First-principles data

Crystal & Space group & Theory & ΔEf [eV atom⁻¹] & experimental value \\
\hline
InO4Sb & I41md & optB86b-vdW & -1.58 & - \\
HfOS & P213 & DFT (r2SCAN) & -2.81 & - \\
CsPb4Rh & P4/nbm & DFT-PBE & -0.15 & - \\
BrISe2W2 & P-4m2 & HSE06+D3 & -0.42 & - \\
Ni3S4 & P-3m1 & DFT-PBE & -0.30 & Ni3S4 (Fd-3m): formation enthalpy -301.2 kJ/mol (298 K) \\
vaterite-type BO3Tm & C2/c & DFT (r2SCAN) & -3.43 & - \\
I6K5O18Tl & P3 & DFT (r2SCAN) & -0.95 & - \\
Rb3YAs2 & Ibam & r2SCAN+rVV10 & -0.86 & - \\
AlPd2Zr & P63/mmc & DFT (r2SCAN) & -0.83 & - \\
BrCuKr & P4/nmm & r2SCAN+D4 & -0.22 & - \\
Cu3LaZn2 & P6/mmm & DFT (r2SCAN) & -0.22 & - \\
Ce4Rh11Sr2 & P-3m1 & DFT-PBE & -0.51 & - \\
wurtzite BeO & - & r2SCAN+rVV10 & -3.02 & formation enthalpy -610.9 kJ/mol (298 K) \\
As2CuY & P4/nmm & DFT (r2SCAN) & -0.93 & - \\
Au2Zr & I4/mmm & DFT (r2SCAN) & -0.64 & - \\
Mg2HfPd2 & I4/mmm & DFT (r2SCAN) & -0.59 & - \\